Simulation summary

the reaction Ru(CH3)Cp(CO)2(g) + chd(g) → Ru(s) + C6H6(g) + CpH(g) + 2 CO(g) + CH4(g), chd: 1,3-cyclohexadiene / rev-vdW-DF2 (remark: this method missed its lab check, putting depositions too far uphill) / electronic reaction energy 0.77 eV / reaction free energy with each gas at 1 bar (200 °C) -1.40 eV / reaction free energy with each gas at 1 bar (300 °C) -1.81 eV / reaction free energy with each gas at 1 bar (400 °C) -2.21 eV
reaction Mo(C6H6)(CO)3(g) → Mo(s) + C6H6(g) + 3 CO(g) / r2SCAN+rVV10//rev-vdW-DF2 (remark: this method missed its lab check, putting depositions too far uphill) / electronic reaction energy 2.46 eV / reaction free energy with each gas at 1 bar (200 °C) 0.21 eV / reaction free energy with each gas at 1 bar (300 °C) -0.23 eV / reaction free energy with each gas at 1 bar (400 °C) -0.65 eV
net process consuming one Rh(CH₂CHCH₂)₃(g) and 27/8 (CH₃)₃CNH₂(g) and releasing 21/4 CH₃CH₂CH₃(g) and 27/8 CH₂CNH(g) per atom of solid Rh deposited / RPBE//rev-vdW-DF2 (remark: this method missed its lab check, putting depositions too far uphill) / electronic reaction energy 0.63 eV / reaction free energy with each gas at 1 bar (200 °C) -3.45 eV / reaction free energy with each gas at 1 bar (300 °C) -4.21 eV / reaction free energy with each gas at 1 bar (400 °C) -4.96 eV